Calculated properties

the study of adsorption in HSE06+D4 (starting from r2SCAN's structures) run on CuSb3Sn2 (space group Cc, monoclinic), (11-1) surface (remark: at this coverage; on one of two sides that nearly tie) finished: adsorption energy of H less that of N by HSE06+D4 = -1.53 eV